DFT results

When PdIr4Nb5 (space group P4/mmm, No. 123) is calculated with PBEsol, the volume is 15.6 Å³/atom.
When the CuCa2F8(100) surface (space group C2/m, No. 12) (4.4 Å film) is calculated with r2SCAN, the largest spin moment on one atom is 0.590 μB.
When a slab model of the (11-20) surface of Y2AsSb (about 8 Å thick (on the ordered crystal's own axes), with Lu for the outermost Y) is calculated with r2SCAN, the ionization energy is 4.32 eV.
When Al3MnSc4 (space group P4/mmm, No. 123) is calculated with r2SCAN, the net moment is 0.35 μB/atom.
We ran PBEsol on palladium silicide (Pd2Si) (space group P31m, No. 157) and found that its density of states within about 0.4 eV of the Fermi level is 0.208 states/eV per atom.
When the point defect Nb_Cu in copper(I) tetracyanoborate (CuBC4N4) (space group P-43m, No. 215) (1 in 4) is calculated with BLYP (remark: doubtful: it includes the strain energy of another functional's geometry), the substitution energy is 1.16 eV.
We ran rVV10 on NiSn3 (space group P63/m) (remark: doubtful: it includes the strain energy of another functional's geometry) and found that its energy of formation is 0.00 eV/atom.
We ran HSE06 on AlIrO4 (space group Cmmm, No. 65) and found that its density of states within about 0.4 eV of the Fermi level is 0.281 states/eV per atom.
We ran r2SCAN on Na substituting for Ga in wurtzite GaN (space group P63mc) (1 in 18) and found that its reflectance at 589 nm is 12.96 %, its refractive index at 589 nm is 2.097, its extinction coefficient at 589 nm is 0.214 and its refractive index at 193 nm is 2.712.
We ran vdW-DF3-opt1 on the Au3Pd2Ca2(110) surface (space group C2/m, No. 12) (12.0 Å film) and found that its work function is 3.56 eV.
When the NbSe4(100) surface (space group P4/mcc, No. 124) (5.9 Å film) is calculated with mBEEF, the work function is 4.63 eV.
We ran r2SCAN on the point defect v_Ga^{0} in GaCu4Ge (space group C2/m, No. 12) (24-atom cell, from the pure elements) and found that its defect formation energy is 1.39 eV.
We ran vdW-DF3-opt2 on a slab model of the (110) surface of In2Sc3Mg (about 8 Å thick) and found that its work function is 4.14 eV.
We ran GFN1-xTB (tight binding) on Nb2S (space group P4/nmm, No. 129) (remark: doubtful: it relaxed to a cell whose proportions differ from the given one's by over 8%) and found that its density of states within about 0.4 eV of the Fermi level is 1.677 states/eV per atom.
We ran PBEsol on the point defect Ru_Ir (site 2 of 2) in Ir4MnV3 (space group Cmmm, No. 65) (1 in 16) and found that its density of states within about 0.4 eV of the Fermi level is 0.892 states/eV per atom, its spin polarisation near the Fermi level is -0.85 %, its net spin moment of the cell is 2.679 μB and its largest spin moment on one atom is 1.730 μB.
We ran PBEsol+D3(BJ) on a neutral Al vacancy (site 2 of 3) in In2GaAl3P6 (space group P3m1) (36-atom cell) (remark: doubtful) and found that its net spin moment of the cell is 0.989 μB.